Computed values

With hybrid DFT (HSE06), we obtain for a (10-11)-oriented surface of Mg2YAs2 [#164] (film thickness 13.1 Å) a computed band gap of 0.00 eV. Calculations on a (0 0 1)-oriented surface of TaPt2 [#139] (film thickness 16.8 Å) with HSEsol (remark: doubtful: it includes the strain energy of another functional's geometry) yield a surface energy of 2.80 J/m².